δ-TiH2 (space group Fm-3m), -2.4% uniaxial strain along [111] by r2SCAN (remark: without LO-TO splitting) -> highest phonon wavenumber at q = 0 (without LO–TO splitting) 1388 cm-1
tetragonal NbZr₃O₈ (space group No. 139) by r2SCAN (remark: without LO-TO splitting) -> highest phonon wavenumber at q = 0 (without LO–TO splitting) 673 cm-1
orthorhombic W₂VN₃ (space group No. 31) by PET-OMat-S (machine-learned potential) (remark: without LO-TO splitting) -> highest phonon wavenumber at q = 0 (without LO–TO splitting) 689 cm-1
trigonal InGaNAs (space group No. 156) by LDA (remark: without LO-TO splitting) -> highest phonon wavenumber at q = 0 (without LO–TO splitting) 486 cm-1